Computed values

CaSb3 (C2/m), neutral O interstitial, 32-atom cell, Sb-rich by DFT-r2SCAN (remark: doubtful: the cells may differ in a second way, such as a distortion that only some of them made, so their differences needn't come from the stated change) => defect formation energy -2.97 eV
Pt2PdGe4 (R-3m) by DFT-PBEsol => elastic constant C33 270.7 GPa, elastic constant C44 31.88 GPa, Poisson's ratio (Hill average) 0.394, longitudinal speed of sound in a polycrystal 4.130 km/s, transverse speed of sound in a polycrystal 1.726 km/s, elastic Debye temperature 224.4 K
orthorhombic Ti3Se (Cmcm) by DFT-r2SCAN => theoretical band gap 0.00 eV
trigonal MoP (P3m1), Cu incorporated on the Mo sublattice (Cu_{Mo}), 1-in-18 replacement by DFT-r2SCAN => lattice constant a 3.240 Å, lattice constant c 3.178 Å, mean distance from the doped site to its 6 nearest neighbours 2.474 Å, change in volume per atom 0.157 %
chalcopyrite CuBSe2, Ga incorporated on the B sublattice (Ga_{B}), 1-in-8 replacement by DD-RSH-CAM => theoretical widest gap near the Fermi level 2.735 eV, theoretical gap between filled and empty levels 2.735 eV
cubic BaSrHfNbO6 (F-43m), N incorporated on the O sublattice (N_{O}), 1-in-24 replacement by DFT-r2SCAN => density of states within about 0.4 eV of the Fermi level 0.207 states/eV per atom
NaBa2RuO6 (Fm-3m), (110) surface, 5.8 Å film by DFT-HSE06 => largest spin moment on one atom 0.522 μB
monoclinic Rb4IrO4 (C2/m), (010) slab, 6.5 Å thin film by DFT-HSE06 => mean distance to the nearest neighbour 2.240 Å, distance between the film's outermost nuclei 5.144 Å, shortest distance between two atoms 1.906 Å
rhombohedral Y4AuCu2Zn (R-3m) by DFT-PBEsol => energy of formation -0.42 eV per atom
orthorhombic CaRu2Ga3 (Cmcm), (110) slab, 6.0 Å thin film by DFT-HSE06 => work function 3.83 eV
hexagonal Y3NiIn5 (P-62m), (10-10) slab, 12.8 Å thin film by DFT-r2SCAN => work function 3.69 eV
NiAs-type AlP (P63/mmc), neutral Al vacancy, 72-atom cell by DFT-PBEsol => density of states within about 0.4 eV of the Fermi level 0.280 states/eV per atom
CaRhPtGa2 (P4/nmm) by v2-sregTM (remark: doubtful) => density of states within about 0.2 eV of the Fermi level 0.356 states/eV per atom
monoclinic AgHg2InS4 (Cm), Al incorporated on the Hg sublattice (Al_{Hg}) (site 1 of 2), 1-in-8 replacement by DFT-HSE06 => substitution energy -1.34 eV
monoclinic CoSeBr (C2/m) by r²SCAN+rVV10 => hole mass (harmonic mean over directions) 2.004 m_e
trigonal Ag3O (P-31m), neutral Ag vacancy (V_{Ag}), oxygen-rich, 24 atoms/cell by DFT-HSE06 (remark: doubtful: it includes the strain energy of another functional's geometry) => defect formation energy 1.61 eV
tetragonal NbMoN (P4/nmm), (100) slab, 12.3 Å thin film by optB88-vdW => work function 4.13 eV
tetragonal CaMgGa2Al (I-4m2), (100) slab, 8.5 Å thin film by r²SCAN+rVV10 (remark: doubtful) => density of states within about 0.2 eV of the Fermi level 0.366 states/eV per atom
monoclinic ordered Cd0.8Zn0.2S0.2Te0.2Se0.6 (C2) by DFT (LDA) (remark: doubtful: it includes the strain energy of another functional's geometry) => energy of mixing from Cd4ZnSTe4 and Cd4ZnSSe4 in the Imm2 structure 4.676 meV/atom
Heusler Co2FeSi, Bi incorporated on the Fe sublattice (Bi_{Fe}), x_Bi = 12.5% by DFT-PBEsol => lattice constant a 5.638 Å, mean distance from the doped site to its 8 nearest neighbours 2.545 Å, change in volume per atom 3.949 %
trigonal ordered W1.5Mo1.5CrN4 (P3m1) by DFT-PBEsol => lattice constant a 2.804 Å, lattice constant c 22.16 Å
monoclinic Ta5Co (C2/m), (100) slab, 4.8 Å thin film by HSE12s => spin polarisation near the Fermi level 13.36 %, largest spin moment on one atom 2.021 μB
trigonal Zr6RuTe2 (P31m), neutral interstitial Te (Te_{i}), 27-site supercell by DFT-HSE06 => density of states within about 0.4 eV of the Fermi level 0.543 states/eV per atom
monoclinic KGeH3 (Pm), Sb incorporated on the Ge sublattice (Sb_{Ge}), 1-in-6 replacement by PET-OMat-S (machine-learned potential) => substitution energy 1.49 eV